crystal  symmetry  method  formation enthalpy [eV per atom]
Pt₂RhSb  Cmmm  r²SCAN  -0.20